Calculated properties

According to RPBE, the C11b MoSi2 (112)[1-10] symmetric tilt GB with Ta on Mo sites (number of solute atoms per unit GB area = 1.22 nm⁻²) (remark: not checked against measurements) has a segregation energy relative to the equivalent site in bulk MoSi2 (negative if bound), most stable site of -0.68 eV.